DFT results

r²SCAN predicts that a Zn atom (bonded to 4 O; 2.39 Å from the defect) at interstitial H (charge +1; as a hydroxyl; nearest metals Zn at 2.4 Å, Zn at 2.5 Å, Zn at 2.5 Å, Zn at 2.6 Å and In at 2.7 Å) in amorphous In-Zn oxide (In:Zn = 1:5) (remark: such values missed their lab check; a learned potential made the glass; the sign means little, as η is near 1) has a ⁶⁷Zn quadrupole coupling constant (C_Q) of 18.6 MHz and a quadrupole asymmetry parameter η of 0.96.
r²SCAN + T-matrix predicts that an interstitial nitrogen atom in diamond cubic Si (space group Fd-3m) (charge state q = 0, spin S = 1/2) (remark: not checked against measurements; leaves out scattering by the defect's spin or reorientation) has a lowest-lying phonon scattering resonance frequency, phase-shift derived, sharp or broad of 3.4 THz.